Calculated properties

GaAs (space group F-43m), As vacancy at the Ga core of the 90° Shockley partial, Burgers vector 1/6⟨112⟩, line along ⟨110⟩, glide plane (111), core structure: glide set, with the double-period reconstruction, one defect per 16.0 Å of line; dielectric-dependent r2SCAN hybrid on r2SCAN geometries (remark: the same calculation in r2SCAN missed its lab check in Si; includes the potential of a charged line, which depends on the cell); binding energy to the dislocation (positive if they attract, charge +1) 1.68 eV
Si (space group Fd-3m), interstitial F at the Frank partial of interstitial type, Burgers vector 1/3⟨111⟩, line along ⟨110⟩, fault plane (111), core structure: 5/7 ring, with every atom fourfold, one defect per 15.4 Å of line; DFT-r2SCAN (remark: this method missed its lab check); binding energy to the dislocation (positive if they attract, Fermi level 0.16 eV above the valence band) 1.19 eV; binding energy to the dislocation (positive if they attract, Fermi level 0.42 eV above the valence band) 1.19 eV
Mo (space group Im-3m), interstitial N at the 1/2⟨111⟩ edge dislocation, Burgers vector 1/2⟨111⟩, line along ⟨112⟩, glide plane (110), one defect per 7.7 Å of line; RPBE on PBEsol geometries (remark: the same calculation in r2SCAN missed its lab check in other metals); binding energy to the dislocation (positive if they attract) 1.51 eV
SiC (space group P63mc, #186), Si-site Ni impurity at the basal 90° Shockley partial dislocation with C core, 4H polytype, Burgers vector 1/3⟨1-100⟩, line along ⟨11-20⟩, glide plane (0001), core structure: glide set, with the double-period reconstruction, one defect per 12.3 Å of line; DFT-r2SCAN (remark: this method missed its lab check in Si); binding energy to the dislocation (positive if they attract, charge -1) 1.16 eV; binding energy to the dislocation (positive if they attract, charge 0) 1.41 eV; binding energy to the dislocation (positive if they attract, charge -2) 1.03 eV
GaN (space group P63mc), Mn on Ga's site at the threading mixed (a+c) dislocation, Burgers vector 1/3⟨11-23⟩, line along [0001], glide plane (1-100), lowest core structure found, one defect per 10.4 Å of line; DFT-r2SCAN (remark: this method missed its lab check in Si; may not be converged with the cell's size; the clean core glided as it trapped holes); binding energy to the dislocation (positive if they attract, Fermi level 0.5 eV above the valence band) 2.37 eV; binding energy to the dislocation (positive if they attract, Fermi level 1.99 eV above the valence band) 1.25 eV